Calculated properties

When triclinic Sr3Sn12P2Se13 in P1, no. 1 (two solute atoms near each other) is calculated with HSE, the calculated largest energy gap near the Fermi level is 0.232 eV and the calculated energy gap between occupied and unoccupied states is 0.000 eV.
We ran r²SCAN on anticotunnite magnesium silicide and found that its length of lattice vector a is 6.997 angstrom, its b is 4.196 angstrom and its c-axis lattice parameter is 7.990 angstrom.
We ran r²SCAN on the neutral Ba vacancy (VBa) (next to 5 Ag and 2 Ga) in orthorhombic Ba4Ag3Ga in Pmm2, no. 25 (32 atoms/cell) and found that its average outward relaxation of the first-neighbor shell around the defect is 0.019 angstrom and its largest displacement magnitude among host-lattice atoms is 0.223 angstrom.
We ran mBEEF on substitutional Li on the Cr site (LiCr) in orthorhombic Fr2CrSe2 in Ibam, no. 72 (1 out of 6) and found that its density of electronic states g(E) within roughly 0.4 eV on either side of the Fermi level is 0.296 states/eV per atom, its degree of spin polarisation around EF is 100 %, its total spin magnetic moment of the cell is 19 μ_B and its largest atomic spin magnetic moment is 3.734 μ_B.